Calculated properties

compound, space group, case, method, result
CdSn2Se3, #164, -, r2SCAN meta-GGA, formation energy from the elements -0.48 eV/atom
HfSeS, #164, temperature: 300, "Boltzmann equation in PET-OMAD, on a structure that the potential relaxed and DFT didn't", "off-diagonal fraction κOD/κL at 300 K (phonon Boltzmann transport, MLFF) 1 %; relative weight of the four-phonon channel in the scattering of phonons that carry heat, from MLIP-based Boltzmann transport at 300 K 8 %; phonon mean-free-path at a normalised accumulated thermal conductivity of 0.5 at 300 K (Peierls–Boltzmann equation, ML interatomic potential) 50.3 nm"